amorphous oxide of In and Ga in the atomic ratio 1:5, Ga atom (bonded to 4 O; 2.75 Å from the defect) at interstitial H (charge +1; as a hydroxyl; nearest metals Ga at 2.4 Å, Ga at 2.5 Å, Ga at 2.7 Å, Ga at 2.7 Å and In at 3.5 Å) | LAK on r2SCAN geometries (remark: such values missed their lab check; a learned potential made the glass; includes a lasting rearrangement of the glass) | quadrupole coupling C_Q of ⁷¹Ga -15.8 MHz
amorphous Ga2O3, Ga atom (bonded to 4 O; 3.90 Å from the defect) at an O vacancy with one H 3.0 Å away (charge -1; as H on metal; the missing O was bonded to 3 Ga; the metals nearest to the vacant site are Ga at 1.0 Å, Ga at 1.8 Å, Ga at 2.5 Å, Ga at 3.0 Å and Ga at 3.2 Å) | HSE06 on r2SCAN geometries (remark: such values missed their lab check; a learned potential made the glass; metals trap two of the electrons; includes a lasting rearrangement of the glass; the sign means little, as η is near 1) | quadrupole coupling C_Q of ⁷¹Ga -12.4 MHz
amorphous oxide of Ga and Zn in the atomic ratio 2:1, Ga atom (bonded to 4 O; 3.13 Å from the defect) at interstitial H (charge +1; as a hydroxyl; nearest metals Zn at 2.3 Å, Ga at 2.4 Å, Ga at 2.9 Å, Zn at 3.0 Å and Ga at 3.1 Å) | r2SCAN meta-GGA (remark: such values missed their lab check; a learned potential made the glass; includes a lasting rearrangement of the glass) | quadrupole coupling C_Q of ⁷¹Ga 21.3 MHz | field-gradient asymmetry η 0.36